Calculated properties

According to r2SCAN+rVV10, the (111) face of tetragonal InSn2As [I-42d] has a specific surface energy of 0.6 J/m2.
At the HSE06 level, rhombohedral Ba3Ta4O12F2 [R-3m] shows a calculated direct gap Eg^dir of 5.10 eV and a calculated band gap in the presence of spin-orbit coupling of 4.72 eV.
At the HSE06 level, monoclinic CaPbBi4Nb4O18 [Cm] shows a V/N of 14 Å³ per atom.
At the r2SCAN level, rhombohedral Sr2CuO2Br [R-3m] shows a formation enthalpy of -2.3 eV/atom.
At the r2SCAN level, the (103) face of orthorhombic V5GaC2 [Immm] shows a specific surface energy of 2.6 J/m2.
At the r2SCAN level, the (1-20) face of triclinic TaSbO4 [P-1] shows an ionization potential (IP) of 6.7 eV.
According to r2SCAN, Zr6Ni16Al7 [Fm-3m] has a net magnetization of 0.0 μB per atom.
According to r2SCAN, a helium interstitial defect (He_i) in monoclinic MgVSi2O6 [C2/c] has a binding energy for single-He insertion of -0.90 eV and a relaxation volume Ω_rel of an interstitial helium atom of 4.9 Å3.